1. bilayer of WSiGeN4 (N-Si-N-W-N-Ge-N from the bottom) in AbBcBbA AcCbCcA stacking, sites lettered from the bottom, anions in capitals: optB86b-vdW (remark: not checked against measurements) energy relative to AbBcBbA BaAcAaB stacking 81.32 meV per unit cell, interlayer spacing between the facing atomic planes 3.433 Å, electrostatic potential step (vacuum above minus below) -987.7 mV